Simulation summary

PET-OMat-S (machine-learned potential) gives CaNiLiGa (R3m) (remark: without LO-TO splitting) a highest-frequency Γ mode without LO–TO splitting of 394 cm-1.
SOGGA predicts that In4P3Sb (Amm2) (+0.75% biaxial strain in the (100) plane) (remark: without LO-TO splitting) has a highest-frequency Γ mode without LO–TO splitting of 303 cm-1.
rVV10 gives VSnSSe3 (Cm) (on the lattice of ZrSnSSe3) (remark: doubtful: the cells may differ in a second way, such as a distortion that only some of them made, so their differences needn't come from the stated change; without LO-TO splitting) a highest-frequency Γ mode without LO–TO splitting of 306 cm-1.
HSEsol predicts that Fr2AsOCl4F (I4mm) (under uniaxial strain of -0.8% in the [001] direction) (remark: without LO-TO splitting) has a highest-frequency Γ mode without LO–TO splitting of 871 cm-1.
PBEsol gives CaGe2Te3 (Immm) (remark: without LO-TO splitting) a highest-frequency Γ mode without LO–TO splitting of 227 cm-1.
HSE06 predicts that Ta2W2Al (I4/mmm) (remark: without LO-TO splitting) has a highest-frequency Γ mode without LO–TO splitting of 318 cm-1.
r2SCAN predicts that SbInSe2 (Cm) (remark: without LO-TO splitting) has a highest-frequency Γ mode without LO–TO splitting of 181 cm-1.
PBEsol gives LaSc2N (R-3m) (remark: without LO-TO splitting) a highest-frequency Γ mode without LO–TO splitting of 445 cm-1.